DFT results

1. antiperovskite MnFe3N: r²SCAN density 7.02 g/cm³, energy above competing phases 159 meV/atom, cohesive energy 4.48 eV/atom, states at Fermi level 0.60 per eV per atom
2. Be2Al3As3Te2 [R3m, No. 160]: r²SCAN density 4.21 g/cm³, energy above competing phases 17 meV/atom, cohesive energy 3.70 eV/atom
3. SrHgTe2 [P3m1, No. 156]: r2SCAN+rVV10 density 6.14 g/cm³, energy above competing phases 148 meV/atom, cohesive energy 2.88 eV/atom
4. Ba4Sn2O [P21/m, No. 11]: r2SCAN+rVV10 density 4.97 g/cm³, energy above competing phases 110 meV/atom, cohesive energy 4.00 eV/atom, states at Fermi level 0.15 per eV per atom
5. sodium germanate [P31, No. 144]: GGA-PBEsol density 3.27 g/cm³, energy above competing phases 58 meV/atom; vs measured: Na2GeO3 (monoclinic): density = 3.31 g/cm³
6. KTmZrSe4 [P2/c, No. 13]: r2SCAN+rVV10 density 4.88 g/cm³, energy above competing phases 10 meV/atom
7. Co2Ni7Si3 [P4/mmm, No. 123]: r²SCAN density 8.11 g/cm³, energy above competing phases 30 meV/atom, cohesive energy 5.05 eV/atom, states at Fermi level 0.30 per eV per atom
8. Mg4IrGeB2 [I4/mcm, No. 140]: r²SCAN density 5.43 g/cm³, energy above competing phases 164 meV/atom, cohesive energy 3.98 eV/atom, states at Fermi level 0.20 per eV per atom